Calculated properties

DFT-r2SCAN run on interstitial hydrogen near the HfO2/Si(001) heterointerface, 3.7 Å into the Si from interface 1, the upper (001) face of Si against HfO2, bonded to 2 Si at charge +1, bonded to 1 Si at charge -1 (remark: one site in one model; its depth differs with its charge; the same calculation in HSE06 missed its lab check) finished: trap energy ET − EV for the +1/-1 transition, referenced to the Si valence band = 0.59 eV
optB88-vdW//r2SCAN+rVV10 run on amorphous Al2O3 with 7.2 OH per nm², reaction MoCl5 → MoCl4* + Cl* at a full inhibitor layer of ethanol (bound by EtOH + OH* → C2H5O* + H2O; 5.4 per nm²), 1.11 nm² cell (remark: not checked against measurements; one patch of a glass that a learned potential made; the slab has a lower form; the top may be a constrained point on the way into the layer) finished: TS energy relative to separated reactants = 0.18 eV, shift of the transition-state energy by the inhibitor, inhibited less uninhibited surface, each at its best site = 1.76 eV
RPBE//rev-vdW-DF2 run on W(CO)6* → W(CO)5* + CO* on Si-terminated tetragonal WSi2(112) (remark: the barrier may be far too high, as the path may not begin at the reactant's lowest pose; the reactant is unbound in this method, so this means little) finished: forward activation barrier from the adsorbed reactant = 0.50 eV
DFT-r2SCAN run on In2O3:Ge (Ia-3, 6.25% of In sites, [Ge] = 1.9×10²¹ cm⁻³), periodic array of neutral dopants, site beside 6 O, at the undoped r2SCAN lattice, site symmetry -3, no spin-orbit coupling (remark: the same calculation in HSE06 missed its lab check; another form is close in energy, and other methods may prefer it) finished: ΔEBM (pristine host, rigid-band model, equal electron density) = 1.716 eV, optical mass m_opt of the unperturbed host bands filled to the same electron concentration = 0.463 mₑ, unscreened Drude plasma frequency of the pure host with equivalent rigid-band electron doping = 2.38 eV
PBEsol on HSE06 geometries run on m-hafnium oxide, Ti at an interstitial site (Ti_i), charge +3, spin 1/2, about C1 symmetry, nucleus: Ti with 6 O at 1.89 to 2.67 Å and 2 Hf at 2.57 to 2.69 Å, part of the defect and with the most spin (remark: transition-metal guests' couplings missed their lab check; the orbital term is left out, and may be large) finished: anisotropic HFCC b(⁴⁷Ti) in A∥ = A_iso + 2b = 9.24 MHz
DFT-r2SCAN run on amorphous phase of In-Ga-Zn-O with 4:2:3 cation stoichiometry, Ga atom (with a share of the trapped electrons; neighbours O at 1.89, 1.91 and 1.91 Å; nearest metal Zn at 2.71 Å; 1.69 Å from the defect) at an O vacancy (charge 0; the missing O was bonded to 1 In, 1 Ga and 2 Zn; nearest metals Ga at 1.7 Å, Zn at 1.9 Å, Zn at 2.0 Å, In at 2.9 Å and Ga at 3.2 Å) (remark: not checked against measurements; a learned potential made the glass; with the core hole its sign may differ) finished: Ga 1s binding energy shift without final-state effects, relative to the Ga average in the defect-free film = 0.39 eV, initial-state chemical shift of the Ga 1s XPS binding energy from the same atom's defect-free value = 0.09 eV
rev-vdW-DF2//PBE0-D3(BJ) run on gas-phase reaction Al(EtCp)(CH3)2 → Al(CH3)2 + EtCp (remark: not checked against measurements) finished: 298 K enthalpy of reaction = 302.0 kJ mol⁻¹
PBEsol ΔSCF on r2SCAN+rVV10 geometries run on clean Mo(110), O atom (bonded to C and Si, and to 2 Mo of the surface) of intact adsorbed Si(OEt)4, coverage 0.89 per nm² (remark: not checked against measurements; partly dissociated, with a bond stretched by over 18%) finished: core-level O 1s binding-energy shift (relative to O bonded to C and Si in gaseous Si(OEt)4, after adding the adsorbate-free surface's work function) = -0.77 eV